Calculations on hexagonal V₂P in P6̄2m, hexagonal with r2SCAN yield a permittivity at 633 nm (ε1) of -7.4 and a permittivity at 633 nm (ε2) of 26.
With r2SCAN, we obtain for tetragonal GaZnPd₂La in I4̄m2, tetragonal a permittivity at 633 nm (ε1) of -10 and a permittivity at 633 nm (ε2) of 12.
With r2SCAN, we obtain for tetragonal PtHfSr in P4/nmm, tetragonal a permittivity at 633 nm (ε1) of 3.9 and a permittivity at 633 nm (ε2) of 19.
With r2SCAN+rVV10, we obtain for monoclinic ZrPdTe₃ in P2₁/m, monoclinic a permittivity at 633 nm (ε1) of 5.6 and a permittivity at 633 nm (ε2) of 11.
With r2SCAN, we obtain for cubic In₇Sc in Fm3̄m, cubic a permittivity at 633 nm (ε1) of -29 and a permittivity at 633 nm (ε2) of 25.
With r2SCAN, we obtain for rhombohedral AlCr₃Ta₂ in R3̄m, rhombohedral a permittivity at 633 nm (ε1) of 2.1 and a permittivity at 633 nm (ε2) of 31.
With r2SCAN+rVV10, we obtain for trigonal Pt₂La₄I₃ in P3̄m1, trigonal a permittivity at 633 nm (ε1) of 1.5 and a permittivity at 633 nm (ε2) of 5.6.
With r2SCAN, we obtain for orthorhombic PtRuMnV in Pmmm, orthorhombic a permittivity at 633 nm (ε1) of 8.8 and a permittivity at 633 nm (ε2) of 35.
With r2SCAN, we obtain for orthorhombic Rh₆Nb₅Ti in Immm, orthorhombic a permittivity at 633 nm (ε1) of -0.98 and a permittivity at 633 nm (ε2) of 28.
With r2SCAN, we obtain for orthorhombic Ru₅Si₃ in Pbam, orthorhombic a permittivity at 633 nm (ε1) of 2.9 and a permittivity at 633 nm (ε2) of 26.
With r2SCAN, we obtain for monoclinic CuPd₂La₂ in C2/m, monoclinic a permittivity at 633 nm (ε1) of -1.9 and a permittivity at 633 nm (ε2) of 13.
Calculations on orthorhombic In₂AgBa in Cmcm, orthorhombic with r2SCAN yield a permittivity at 633 nm (ε1) of 1.3 and a permittivity at 633 nm (ε2) of 18.
Calculations on monoclinic PtRh₃B₂ in Pm, monoclinic with r2SCAN yield a permittivity at 633 nm (ε1) of -3.5 and a permittivity at 633 nm (ε2) of 20.
With r2SCAN, we obtain for hexagonal In₃PtPd₂La₃ in P6̄2m, hexagonal a permittivity at 633 nm (ε1) of 0.43 and a permittivity at 633 nm (ε2) of 17.
With r2SCAN+rVV10, we obtain for trigonal TaMnTe₄ in P3̄m1, trigonal a permittivity at 633 nm (ε1) of 3.0 and a permittivity at 633 nm (ε2) of 9.5.
With r2SCAN, we obtain for BaZn2GaP in I4mm a permittivity at 633 nm (ε1) of 13 and a permittivity at 633 nm (ε2) of 17.